Computed values

SrZn2InGa (space group #44) was studied in DFT (PBEsol), where its minimum optical phonon frequency ω_min at the Γ point (imaginary modes negative) equals 73.57 cm-1.